- Ni₃Cu₃Sn₂ in Pm, -0.75% [001] uniaxial strain: PBEsol lattice constant a 5.272 Å, lattice constant b 4.256 Å, lattice constant c 5.282 Å, density 9.639 g/cm³, mean distance to the nearest neighbour 2.536 Å, shortest distance from Ni to its first shell of neighbours 2.524 Å